3C-SiC (F-43m, No. 216), Co_Si defect, N↑ − N↓ equivalent to 3 μB at q = 0 and 4 μB at q = -1, higher-lying local minimum at q = 0 | r²SCAN (remark: a lower electronic state was found; the spin is unsure; the carrier changes its orbital on the way; such barriers missed their lab check, and real ones can be far lower) | Marcus barrier for conduction-band electron capture by the 0 charge state 0.19 eV | Marcus barrier for hole capture in charge state -1 0.26 eV
freestanding (001)-oriented tetragonal Hf0.5Zr0.5O2 (P42/nmc) thin film with a thickness of 6 cation layers, indexed using lattice parameters 3.6, 3.6 and 5.2 Å, alternating planes of hafnium and zirconium, uptake of 1 HF per 26 Å² cell on each face | r²SCAN+rVV10 (remark: not checked against measurements; the film left that phase as it relaxed, and what it became depends on the search; sensitive to the arrangement of H) | relaxation of the metal-layer spacing d_1,2 compared with the bulk crystal (first layer on the side with the higher vacuum energy level) 2.9 % | relaxation of the metal-layer spacing d_2,3 compared with the bulk crystal (first layer on the side with the higher vacuum energy level) 3.3 % | relaxation of the metal-layer spacing d_3,4 compared with the bulk crystal (first layer on the side with the higher vacuum energy level) 2.8 % | relaxation of the metal-layer spacing d_4,5 compared with the bulk crystal (first layer on the side with the higher vacuum energy level) 3.3 % | relaxation of the metal-layer spacing d_5,6 compared with the bulk crystal (first layer on the side with the higher vacuum energy level) 2.5 %
Ge(111):H (1 H per topmost Ge), ordered monolayer of the alkene C8H8 (Ge-H* + R-CH=CH2 → Ge-CH2CH2R*, R = phenyl), molecular coverage 4.81 nm⁻², 2 per periodic cell | rev-vdW-DF2 (remark: not checked against measurements) | per-molecule reaction energy ΔEr (from the uncoated surface and gaseous reactant, ΔEr < 0 favorable) -1.41 eV | grafting energy per unit area from the vapour onto the ungrafted surface (negative = favourable) -6.8 eV/nm²
WS2, recoiling S atom, 2H polytype, bonded to 3 W, 150-atom cell at 0 K, at r2SCAN+rVV10's lattice, kicked about 3° off [000-1], 128° from pointing at a bonded neighbour, on a line that passes 0.2 Å from the W atom 4.7 Å ahead, one trajectory after a recoil of 9.09 eV | r²SCAN molecular dynamics | recoil atom displacement after 4.37 fs 0.32 Å | recoil atom displacement after 5.95 fs 0.43 Å | recoil atom displacement after 9.26 fs 0.65 Å | recoil atom displacement after 12.83 fs 0.87 Å | recoil atom displacement after 18.92 fs 1.20 Å | recoil atom displacement after 26.47 fs 1.52 Å
elementary step CH3CH(CH3)OH* → CH3CH(CH3)O* + H* on CO-covered Ir(111) with 7.8 preadsorbed CO per nm², cell cross-section 1.03 nm^2 | r²SCAN+rVV10//rev-vdW-DF2 (remark: the same calculation in rev-vdW-DF2 missed its lab check on clean surfaces' barriers; the layer rearranges into a higher form than its reference, and a lower one may exist; any barrier to entering the layer is left out) | transition-state level on the energy profile, with the gas-phase reactant as zero 0.03 eV
β-Si3N4(0001) with NH2 and NH coverages of 6.0 and 6.0 nm⁻², band of the twist of NH2 bonded to two Si (one mode per cell) at the reacting site after the step N-MoCl4* + NH3 → N-MoCl3(NH2)* + HCl (earlier: MoCl5 binds at N-H and loses Cl as HCl; one surface proton had also moved), supercell cross-section 1.5 nm² | r²SCAN+rVV10 (remark: not checked against measurements; the product may have lower forms) | absolute IR intensity A per cell (E-field perpendicular to the surface) 5.8 km/mol
clean InSb (110) facet, reaction Al(CH3)3(g) → Al(CH3)2* + CH3* (dissociative adsorption; Al(CH3)2 goes to the Sb atom and CH3 to the In atom) at two bonded surface atoms (bare In and bare Sb), periodic surface cell, 1.80 nm² | r²SCAN+rVV10 (remark: this method missed its lab check on barriers) | activation energy with respect to the adsorbed reactant 0.43 eV | apparent activation energy (TS relative to the separated reactants) -0.36 eV | reverse reaction barrier 0.39 eV | overall energy barrier (largest rise from any state to a later one) 0.43 eV
In-Ga-Zn oxide (amorphous, 2:3:1 metal atomic ratio), O atom (bonded to 2 In, 1 Ga and 1 Zn; 2.93 Å from the defect) at interstitial H (charge -1; as a hydroxyl; nearest metals Ga at 2.3 Å, Ga at 2.3 Å, Ga at 2.7 Å, In at 2.8 Å and In at 2.9 Å) | r²SCAN (remark: not checked against measurements; a learned potential made the glass; metals trap two of the electrons, and in HSE06 such forms are almost never as stable as charge +1; without the cell's charged background, about 0.2 eV higher per unit of positive charge; with the core hole its sign may differ) | initial-state O 1s core-level shift (CLS) from the mean O binding energy in the defect-free film 0.57 eV | initial-state chemical shift of the O 1s XPS binding energy from the same atom's defect-free value -0.25 eV